First-principles data

crystal, symmetry, theory, result
In2BeMgTe5, P1, r²SCAN, magnetic moment per atom 0.00 μB/atom
OsRuSc2, Fm-3m, r²SCAN, average interband ε2 from 800 to 2500 nm 6.7; average C_abs/V of a small sphere in water (λ = 700–1350 nm) 9.0 μm² per μm³; average C_abs/V of a small sphere in water (λ = 400–700 nm) 16.2 μm² per μm³